Calculated properties

ωB97M-V//r2SCAN+rVV10 run on fluorinated (111)-oriented slab of bixbyite In2O3 with 3.4 × 10¹⁴ fluorine atoms per cm², reaction In(en)* + 3 F* → In vacancy + InF3(en)(g) (en = ethylenediamine) at a top In atom (originally bonded to 3 O and 3 F), 1.78 nm² cell (remark: not checked against measurements) finished: desorption energy of the etch product = 6.12 eV
RPBE//r2SCAN+rVV10 run on fluorinated monoclinic HfO2(-111), with 18.3 F per nm², reaction Hf(acac)3* + F* → Hf vacancy + HfF(acac)3(g) at a top Hf atom (originally bonded to 6 F; already out on the surface, 6.3 Å from its lattice site), in a rebuilt form of the surface, 1.31 nm² cell (remark: not checked against measurements; crowded by its periodic images; the surface has many rebuilt forms, and lower ones may exist; the surface is metastable, as it has a lower form) finished: desorption energy of the etch product = 0.17 eV
RPBE//r2SCAN+rVV10 run on (100)-oriented HfF4 surface, reaction Hf(N2H4)2* + 4 F* → Hf vacancy + HfF4(N2H4)2(g) at a top Hf atom (originally bonded to 6 F), 1.52 nm² cell (remark: not checked against measurements) finished: desorption energy of the etch product = 0.59 eV
RPBE//r2SCAN+rVV10 run on six-coordinate site of α-AlF3(01-12), reaction Al(OiPr)3* → Al vacancy + Al(OiPr)3(g) at a top Al atom (originally bonded to 6 F), 1.92 nm² cell (remark: not checked against measurements; a state may be metastable) finished: desorption energy of the etch product = 0.90 eV
ωB97M-V//r2SCAN+rVV10 run on (001)-oriented SnF4 surface, reaction SnH4* → Sn vacancy + SnH4(g) at a top Sn atom (originally bonded to 6 F), 1.65 nm² cell (remark: not checked against measurements; a state may be metastable) finished: desorption energy of the etch product = 2.57 eV
HSE06-D3(BJ)//r2SCAN+rVV10 run on bare bixbyite Y2O3(111), reaction YCl3(PMe3)2* + 3 H* (on O) → Y vacancy holding 3 H + YCl3(PMe3)2(g) at a top Y atom (originally bonded to 5 O), 1.94 nm² cell (remark: not checked against measurements; a state may be metastable) finished: desorption energy of the etch product = 6.43 eV
r2SCAN+rVV10 run on α-PdCl2(110), reaction Pd(OCH3)* + Cl* → Pd vacancy + PdCl(OCH3)(g) at a top Pd atom (originally bonded to 4 Cl), 1.55 nm² cell (remark: not checked against measurements) finished: desorption energy of the etch product = 5.17 eV
RPBE//r2SCAN+rVV10 run on GaF3(01-12) at its fivefold site, reaction Ga(tfac)2* + F* → Ga vacancy + GaF(tfac)2(g) (tfac = trifluoroacetylacetonate) at a top Ga atom (originally bonded to 5 F), 2.01 nm² cell (remark: not checked against measurements; a state may be metastable) finished: desorption energy of the etch product = -0.29 eV
ωB97M-V//r2SCAN+rVV10 run on (0001)-oriented LaF3 surface, reaction La(OH)3* → La vacancy + La(OH)3(g) at a top La atom (originally bonded to 9 F), 1.33 nm² cell (remark: not checked against measurements) finished: desorption energy of the etch product = 6.73 eV
r2SCAN+rVV10 run on β-PbF2 (111) facet, reaction PbBr2* → Pb vacancy + PbBr2(g) at a top Pb atom (originally bonded to 7 F), 1.35 nm² cell (remark: not checked against measurements; may include a rearrangement of the surface; the vacancy's form may be peculiar to r2SCAN+rVV10) finished: desorption energy of the etch product = 2.95 eV